Simulation summary

[hybrid DFT (HSE06)] C₁₅H₁₁CrNO₃ (space group P1̄): calculated E_g (direct) = 3.85 eV, calculated E_g^SOC = 3.82 eV